First-principles data

Task: estimate the PBEsol+DMFT result for 1T-niobium(IV) telluride.
Answer: largest persistent d-electron local moment in the paramagnet 0.233 μB, maximum equal-time d-shell moment 1.775 μB and effective mass enhancement 1.148

Task: estimate the PET-OMat-S (machine-learned potential) result for Ba₂FeRuO₆ (Fm-3m, cubic).
Answer: average volume per atom 13.3 Å³/atom

Q: What does DFT-r2SCAN give for KNaTe (P4/nmm)?
A: The heat of formation is -1.21 eV atom⁻¹.

Task: estimate the DFT-PBEsol result for TaRuGe (Pnma, orthorhombic).
Answer: heat of formation -0.40 eV atom⁻¹

Task: estimate the DFT-r2SCAN result for InAlNSb (P-4m2).
Answer: average volume per atom 20.1 Å³/atom

Q: What does SevenNet-0 (machine-learned potential) give for MnCoN₂ (P-4m2, tetragonal) (1:1 superlattice)?
A: The heat of formation is -0.17 eV atom⁻¹.

Task: estimate the r2SCAN-L result for Cs₃RbSn₄Bi₂Sb₂ (Cm, monoclinic) (1:1 superlattice) (remark: doubtful: the gap is so narrow that the bands may be inverted).
Answer: hole conductivity effective mass (directional harmonic mean) 0.243 m_e

Q: What does r2SCAN+D3(BJ) give for a free-standing 2D crystal of Ni₃GaTe₂ (bilayer, 180° twist, Te on top of Ni)?
A: The theoretical band gap is 0.00 eV.

Q: What does TASK give for CuBS₂ (I-42d, tetragonal)?
A: The absorption edge at α = 10 μm⁻¹ is 3.528 eV, the reflectance (589 nm) is 22.81 %, the optical constant n at 589 nm is 2.829, the absorption index k at 589 nm is 0.000, the optical constant n at 193 nm is 2.050 and the absorption index k at 193 nm is 1.123.

Task: estimate the DFT-r2SCAN result for MgYCuAsP (P3m1) (1 + 1 superlattice).
Answer: average volume per atom 19.7 Å³/atom

Q: What does DFT-r2SCAN give for Li₂Nb₂FeRuPb₂ (P-4m2, tetragonal) (1:1 superlattice)?
A: The theoretical band gap is 0.70 eV.

Q: What does vdW-DF3-opt2 give for CoRhIn₄ (Pmmm, orthorhombic) (2:2 superlattice)?
A: The density of states within about 0.4 eV of the Fermi energy is 0.598 states/eV per atom.